Computed values

DFT-r2SCAN predicts that intermetallic MgPd4Au (Cmmm) has a volume-normalized absorption cross section of a small nanosphere in water (400–700 nm) of 20 μm²/μm³ and a volume-normalized absorption cross section of a small nanosphere in water (700–1350 nm) of 4.4 μm²/μm³.
DFT-r2SCAN gives intermetallic PdCuIn4 (I422) a volume-normalized absorption cross section of a small nanosphere in water (400–700 nm) of 12 μm²/μm³ and a volume-normalized absorption cross section of a small nanosphere in water (700–1350 nm) of 2.7 μm²/μm³.